Calculated properties

Calculations on the aqueous cleavage of the Hf-O bond of Hf(OH)3-OHf(OH)3 (a cluster model of HfO2) by H3PO4 (no further explicit waters, etchant at 1 mol/L, a path on which the metal first binds the new group) with ωB97M-V/SMD//B3LYP-D4 (remark: this method missed its lab check; includes the metal's uptake of water; the metal may hold too few waters; forms with a further bridge, which can be much lower, were left out) yield an electronic energy of the reactant complex relative to the isolated reactants of -83.9 kJ mol⁻¹, a ΔE‡_el (separated reactants → TS1, Hf-O bond formation) of -85.0 kJ mol⁻¹, an electronic energy of the 1st intermediate (target bond intact, non-water ligand added to the metal) minus the sum of the electronic energies of the isolated reactants of -95.1 kJ mol⁻¹, an electronic energy of TS2 (H transfer) relative to the separated reactants of -93.6 kJ mol⁻¹, an Eel(INT2) − Eel(separated reactants) with the bond intact and a new non-H2O ligand on the metal of -144.5 kJ mol⁻¹ and a ΔE(TS3, H transfer) relative to isolated reactants of -109.8 kJ mol⁻¹.

Calculations on Si at the coincidence interface of Ir(111) with bcc Ta(110) (one solute atom per 0.77 nm², matched at 6:5 surface cells, rotated by 19.5°, Ta strained by 0.8% and -1.3%) with r²SCAN (remark: not checked against measurements; an idealized interface, with no sites tried inside the Ta; the conductor would break within itself first) yield an energy of segregation to the free tantalum fracture surface from substitutional solution in bulk iridium (negative when exothermic) of -0.35 eV.

Calculations on ZrO2:(Y,W) in the polar Pca2₁ phase, on 6.25% and 3.12% of cation sites respectively (cell and ions relaxed to zero stress, single Zr29Y2WO64 SQS cell) with r²SCAN (remark: not checked against measurements) yield a VRH bulk modulus of 190 GPa and a Hill-averaged shear modulus of 101 GPa.

Calculations on polar orthorhombic (Pca21) ZrO2 with Ca on 3.12% of the cation sites and W on 3.12% of the cation sites (stress-free, one quasi-random Zr30CaWO64 cell, lowest unconstrained path found for polarization reversal in 32 formula units) with r2SCAN+rVV10 (remark: not checked against measurements) yield a polarization switching barrier of 20.2 meV per formula unit.

With rev-vdW-DF2, we obtain for Mg in place of one Si atom 5.1 Å below the Si/Ti-terminated Ti5Si3(0001) surface (remark: this method missed its lab check on pure metals; run without spin, though it may be magnetic) a substitution energy of Mg for Si relative to bulk Mg and bulk Si of 3.43 eV.

Calculations on substitutional defect Sb_Bi in an unsupported BiOCl sheet one monolayer thick with HSE06 (remark: such values missed their lab check) yield an E(+2/0) - E_VBM of 1.12 eV, an E_CBM - E(+2/0) of 2.65 eV and a charge-state transition energy E(+2/0) on the absolute vacuum scale of -7.06 eV.

Calculations on interstitial Co in α-Al2O3 (R-3c) (charge +1, spin 1, about S6 symmetry, nucleus: Al with 6 O at 1.84 to 2.01 Å and 1 Co at 2.18 Å, 2.18 Å from the atom with the most spin, mean of 2 alike) with PBEsol on HSE06 geometries yield a ²⁷Al CQ of -6.07 MHz and a local spin population from Voronoi analysis of -0.011 electrons.

Calculations on solid Sm(C2H12B2N)3(thf) (C2H12B2N has SMILES [BH3-][N+]([BH3-])(C)C) (molecular crystal, space group Pca21, 8 formula units per primitive cell) with r2SCAN+rVV10//rev-vdW-DF2 (remark: the same calculation in rev-vdW-DF2 missed its lab check on differences between like compounds) yield a static-lattice sublimation energy of 134.4 kJ mol⁻¹ and a sublimation enthalpy at 298 K from the static energy with a −2RT correction of 129.5 kJ mol⁻¹.

With LAK with a full core hole on r2SCAN geometries, we obtain for the O atom (of those within 4 Å) whose 1s level changes most at an O vacancy (charge 0) in a-InGaZnO4 (low density, 5.24 g/cc) (remark: such values missed their lab check; a learned potential made the glass; some sites aren't minima in HSE06; some sites include a lasting rearrangement of the glass) a defect-induced shift of the O K-edge XAS onset for the same atom (highest of 33 sites) of 0.64 eV, a standard deviation (1σ) of the O K-edge absorption onset shift over 33 sites of 0.36 eV, an O K-edge XAS onset shift vs. the same atom without the defect (mean of the 4 sites with 1 Ga and 2 Zn nearest neighbors) of -0.06 eV, an O K-edge XAS onset shift vs. the same atom without the defect (mean of the 3 sites with 1 Ga and 3 Zn nearest neighbors) of -0.30 eV, an O K-edge XAS onset shift vs. the same atom without the defect (mean of the 5 sites with 1 In and 2 Ga nearest neighbors) of -0.17 eV and an average defect-induced shift in the absorption onset of the O K edge, same atom with and without the defect, for the 8 absorbing sites bonded to 1 In, 1 Ga and 1 Zn of -0.30 eV.

With HSE06 on r2SCAN geometries, we obtain for an H atom (neighbours Ga at 1.59 Å (which has 3 O), In at 2.32 Å (5 O); nearest O at 2.34 and 2.69 Å) at an O vacancy holding one H (charge +1; as H on metal; the missing O was bonded to 2 In, 1 Ga and 1 Zn; nearest metals Ga at 1.8 Å, Zn at 2.3 Å, In at 2.6 Å, In at 2.9 Å and In at 3.1 Å) in amorphous In-Ga-Zn-O (In:Ga:Zn = 3:1:1) (remark: such values missed their lab check, which had only other elements; a learned potential made the glass) a ²H NMR quadrupolar coupling parameter C_Q of 0.059 MHz and an EFG tensor asymmetry of 0.23.

Calculations on a free-standing (111) film of 5 cation layers cut from non-polar orthorhombic (Pbcn) ZrO2 (indexed on a 5.0 × 5.6 × 5.2 Å cell, with 2 × (O replaced by 2 F) on each face per 48 Å² cell) with r2SCAN on r2SCAN+rVV10 geometries (remark: not checked against measurements; the Pbcn crystal isn't quite a minimum; the bare film is only metastable) yield a substitution energy per O replaced with 2 F, relative to the clean slab, with HF as reactant and H2O as by-product (negative if exothermic) of -2.485 eV.

Calculations on an O atom (bonded to 4 In at 2.09 to 2.25 Å) in amorphous In2O3 (pristine, quenched model 6) with LAK on r2SCAN geometries (remark: such values missed their lab check; a learned potential made the glass) yield an oxygen-17 quadrupolar coupling C_Q of -1.72 MHz.

Calculations on CH2* + NH* formation from CH2NH* on the (210) plane of HfSi with a terminating Si layer (unit cell edges b < c < a) with rev-vdW-DF2 yield a C-N bond length in the transition state (breaking bond) of 2.07 Å, a ν‡ (magnitude of the imaginary frequency, fixed slab) of 555 cm^-1, a net Bader charge of the adsorbate at the transition state of -1.39 e and a ZPE correction to the forward barrier of -0.14 eV.

With LAK on r2SCAN geometries, we obtain for an In atom (with a share of the trapped electrons; neighbours O at 2.20, 2.26, 2.28, 2.40 and 2.59 Å; nearest metal In at 2.90 Å; 2.02 Å from the defect) at an O vacancy (charge 0; the missing O was bonded to 4 In; nearest metals In at 2.0 Å, In at 2.1 Å, In at 2.2 Å, In at 2.6 Å and Ga at 3.5 Å) in amorphous In-Ga-Zn-O (In:Ga:Zn = 3:1:2) (remark: such values missed their lab check, which had only other elements; a learned potential made the glass; includes a lasting rearrangement of the glass) a ¹¹⁵In C_Q of -189 MHz and an EFG tensor asymmetry of 0.35.

Calculations on a pair made of substitutional yttrium on the zirconium site and hydrogen at an interstitial site in HfZrO4 (HZO) (No. 7) (M_tot = 1 μ_B at q = -1, M_tot = 0 μ_B at q = -2, metastable state at q = -1) with DD-r2SCAN (remark: one charge is never the lowest (negative U); such values missed their lab check) yield a classical (Franck-Condon) emission energy for radiative electron capture at charge -1 of 0.97 eV and a vertical defect-to-conduction-band transition energy, initial charge -2 of 5.39 eV.

With rev-vdW-DF2, we obtain for SiCl4 adsorbate on the Si-terminated (011) surface of PtSi (axis setting b < a < c) precovered with 5.7 Cl atoms per nm² (simulation cell of 1.58 nm² in the surface plane) (remark: this method missed its lab check on clean surfaces; the surface itself rearranges) an adsorption energy, with more negative values meaning stronger binding of -0.28 eV and a coverage-induced change in adsorption energy from the clean surface (positive if weaker) of 0.11 eV.